Simulation summary

With GGA-PBE, we obtain for a (1 1 0)-oriented surface of CoAg (space group P4/nmm, #129) (7.7 Å thick) an E_vac − EF of 4.23 eV.
With GGA-PBEsol, we obtain for the (100) surface of InBi (space group P4/nmm) (7.3 Å film) an E_vac − EF of 4.01 eV.
With GGA-PBEsol, we obtain for CdSnHg2TeS3 (space group I4/mmm) a cell volume per atom of 22.8 Å^3/atom.
Calculations on a neutral tin-site vacancy (6-fold site) in Sn3GeSi2N8 (space group Imm2, #44) (calculated in a cell of 28 atoms) with PBEsol0 (remark: doubtful: the moment doesn't fit the electron count, so bands are partly filled on this k-mesh) yield a calculated widest DOS gap near the Fermi level EF of 0.298 eV, a calculated HOMO-LUMO gap of 0.000 eV, a net magnetic moment of the simulation cell (spin only) of 3 μ_B and a max. atomic spin moment ms of 0.461 μ_B.